Computed values

formula	symmetry	system	method	remark	result
wurtzite GaN	No. 186	defect pair of Ga-site Ca and a Be interstitial, charge +1, C1 but nearly Cs symmetry, local vibrational mode: the 2nd highest of 9 found about its light atoms	r2SCAN	further local modes may be missing	proportion of the vibrational mode's kinetic energy localised on the beryllium of the defect 0.55; normalized kinetic energy distribution (KED) weight in the mode for a neighboring N atom 1.67 Å away from the defect's Be 0.14; normalized kinetic energy distribution (KED) weight in the mode for a neighboring N atom 1.68 Å away from the defect's Be 0.14; inclination to the c axis of the motion of the beryllium atom in the defect 90 deg
β-phase ZrF4(100) with a single added ZrF4 unit	-	added Zr atom (originally bonded to 6 F) carrying 2 dmae (the surface has 2 F fewer; dmae = 2-dimethylaminoethoxide), 1.54 nm² cell	r2SCAN+rVV10	-	Bader charge of the Zr atom 2.73 e; total ligand charge from Bader analysis -0.86 e; distance the Zr atom is displaced outwards 1.00 Å; shortest bond length between the Zr atom and the surface 2.13 Å; remaining surface coordination of the Zr atom, ligands excluded 2
amorphous multicomponent oxide with In, Ga and Zn cations in a mole ratio of 3:1:1	-	In atom (bonded to 5 O; 2.72 Å from the defect) at interstitial H (charge +1; as a hydroxyl; nearest metals Ga at 2.4 Å, In at 2.6 Å, In at 2.7 Å, Zn at 2.8 Å and In at 3.0 Å)	HSE06 on r2SCAN geometries	such values missed their lab check, which had only other elements; a learned potential made the glass	¹¹⁵In NMR quadrupolar coupling parameter C_Q -160 MHz
adsorbate-free Cu (111) facet	-	surface Cu atom (bonded to 9 Cu, and to C of the adsorbate; level with the adsorbate-free surface's top heavy atom; one of 3 alike) beside intact adsorbed C2H5, coverage 1.14 per nm²	RPBE ΔSCF on r2SCAN+rVV10 geometries	-	Cu 2p3/2 binding energy (referenced to the Fermi level, calibrated to one measured line) 932.63 eV; XPS chemical shift of Cu 2p3/2 from the substrate component -0.18 eV
wurtzite AlN	P63mc	Ca on Al's site next to interstitial H, net spin 0 μB at charge 0 and 1 μB at charge -1, in a metastable form at charge -1	r2SCAN	one charge is never the lowest (negative U); one vibration describes it poorly; such values missed their lab check	Huang–Rhys factor S for relaxation in charge state 0 from the geometry of charge state -1 23; effective phonon frequency ħΩ for charge state 0 in the 0/-1 configuration coordinate diagram 157 meV; effective phonon frequency ħΩ for charge state -1 in the 0/-1 configuration coordinate diagram 70 meV; PL band width W(0 K) for hole capture by the -1 state 0.92 eV
hydroxylated anatase TiO2(001), with 4.7 terminal OH per nm²	-	surface Ti atom (bonded to 4 O, and to O of the adsorbate; 1.6 Å below the adsorbate-free surface's top heavy atom) beside intact adsorbed butanal, coverage 0.78 per nm²	r2SCAN+rVV10	the real surface's full reconstruction is left out; at best metastable, as a reacted form is lower; a bond of the surface opens	shortest Ti–O bond length 1.75 Å; longest Ti–O bond 1.96 Å; Ti–O bond length to the adsorbate 1.86 Å
C diffusion along the Σ11 (332)[1-10] symmetric tilt grain boundary in bcc Mo	-	-	PBEsol	the same calculation in r2SCAN missed its lab check	segregation energy from the energetically most favorable site in bulk molybdenum (negative if exothermic) -2.15 eV
amorphous SiO2 with a surface concentration of 1.4 free –OH sites/nm²	-	etch step (*O)3Si(OH) + H2O(g) → (*O)2Si(OH)2 + *OH (H2O breaking the Si-O back bond, with a neighbouring group of the surface as the proton's relay), at the Si that starts bonded to O at 1.62, O at 1.64, O at 1.64 and O at 1.66 Å, whose 1.64 Å bond breaks, 1.45 nm² cell	HSE06-D3(BJ)//r2SCAN+rVV10 with a ωB97M-V cluster correction	r2SCAN+rVV10 missed its lab check on barriers; a higher saddle may lie on the way; one patch of a glass that a learned potential made; one site of one small amorphous model; other bonds change too; the barrier may be largely the molecule's release from another site; the surface is metastable, as it has a lower form	ΔE‡ relative to the adsorbed reactants 2.26 eV; transition-state energy relative to the separated reactants 1.22 eV; reverse activation energy 2.20 eV
IrO2/o-Hf0.5Zr0.5O2/IrO2 stack in short circuit ((001)-oriented Pca2_1 film, O-terminated (100) electrodes)	-	8 cation planes thick, ordered alloy, rutile IrO2 strained to fit the film, abrupt single-domain model, polarization counted from cubic fluorite, with 1/2 O added for each outermost cation at its top interface, polarized toward the top interface, reached by spontaneous reversal from the opposite polarity	PBEsol on r2SCAN+rVV10 geometries	the same calculation in HSE06 missed its lab check	n-type SBH (polarization away from the interface) 3.18 eV; electron injection barrier at the electrode to which the polarization points 2.27 eV; p-type Schottky barrier with polarisation pointing away from the interface 0.85 eV; E_F − E_V at the interface that the polarisation points towards 1.76 eV
gas-phase addition pathway from OsO4 + N2H4 to OsO3(NH2NH)(OH)	-	-	CCSD(T)//ωB97X-D3(BJ)	not checked against measurements; part of the path wasn't followed, so the barrier may be higher; its basis overbinds saddles with such heavy atoms, so the barrier is probably too low	activation enthalpy ΔH‡ at 298 K for the singlet pathway from isolated reactants 96.2 kJ mol⁻¹
c-In2O3	-	defect pair of In-site Mg and In-site Zr, charge +1, spin 1/2, on the In site with 6 O at a mean 2.18 Å and the In site with 6 O at a mean 2.19 Å, about C1 symmetry, nucleus: O with 4 In at 2.13 to 2.32 Å, 2.66 Å from the atom with the most spin	DD-PBE0 on HSE06 geometries	-	isotropic part of the ¹⁷O hyperfine tensor -15.9 MHz; uniaxial hyperfine constant b of the oxygen-17 nucleus (A∥ = a + 2b) -20.7 MHz; ¹⁷O quadrupole coupling constant -1.82 MHz; net spin within the atom's Voronoi cell 0.118 electrons
attack by two HF(aq) on the SiN_x model cluster Si(NHSiH3)2(NH2)-NH2 with rupture of the Si–N bond	-	3 further explicit waters, etchant at 1 mol/L, its parts already together, associative path	ωB97M-V/SMD//B3LYP-D4	this method missed its lab check	Gibbs energy change ΔG for forming the prereaction complex from the separated reactants at 25 °C -12.8 kJ mol⁻¹; first transition-state free energy with respect to infinitely separated reactants (silicon–fluorine bond formation and hydrogen transfer, 25 °C) 5.2 kJ mol⁻¹; Gibbs free energy of the first intermediate (adduct) relative to the separated reactants at 25 °C -42.4 kJ mol⁻¹; free energy at 25 °C of the second activated complex (2 hydrogen transfers) relative to the sum of the individual reactant free energies -41.0 kJ mol⁻¹; ΔG(IM2) relative to isolated reactants (adduct, T = 25 °C) -74.3 kJ mol⁻¹; Gibbs free energy of TS3 (Si-N bond cleavage) relative to the separated reactants at 25 °C -40.0 kJ mol⁻¹
SiGe (F-43m) with 6.25% of the Ge atoms replaced by Mn (1.5×10²¹ cm⁻³)	-	ordered alloy, periodic array of neutral dopants, at the undoped r2SCAN lattice, no spin-orbit coupling	r2SCAN	not checked against measurements	calculated host E_g without dopants 0.774 eV
dangling-bond Si atom (neighbours: two N, one O) exchanged for Sb, near the interface of Si4O5N2 on Si(001)	-	4.1 Å into the amorphous Si4O5N2 from interface 1	HISS	one site in one model; shallow levels aren't counted	thermodynamically stable charge state across the entire band gap of Si 0.00 e
Si3H8* → SiH3SiH2SiH2* + H* on Cl-precovered, Si-terminated tetragonal MoSi2(112) (8.1 Cl/nm²)	-	1.24 nm² cell	r2SCAN+rVV10//rev-vdW-DF2	the same calculation in rev-vdW-DF2 missed its lab check on clean surfaces' barriers; the layer has a lower arrangement that the search missed; the surface itself rearranges; the layer rearranges into a higher form than its reference, and a lower one may exist; may include a further rebuilding of the surface	transition-state energy referenced to the vapor-phase reactant 1.10 eV
cubic diamond (C)	-	defect pair of Mg at a substitutional site and O at a substitutional site, charge +1, spin 3/2, about Cs symmetry, nucleus: C with 3 C at 1.50 to 1.51 Å and 1 Mg at 2.04 Å, 4.27 Å from the atom with the most spin	HSE06	the ground state is unsure	A(¹³C) principal value (smallest in magnitude) 23.2 MHz; A(¹³C) principal value (second largest in magnitude) 23.5 MHz; ¹³C hyperfine tensor eigenvalue with the largest absolute value 66.0 MHz; core polarisation term of the ¹³C isotropic HFCC -16.1 MHz